DFT results

compound  case  method  remark  barrier to hop into a neighbouring Mo vacancy [eV]
Be atom occupying an Mo site in amorphous MoN  mean value over the sites sampled  PBEsol on r2SCAN geometries  not checked against measurements; a learned potential made the glass; other atoms move most in some hops; sites were chosen for an easy hop of the host's atom  0.55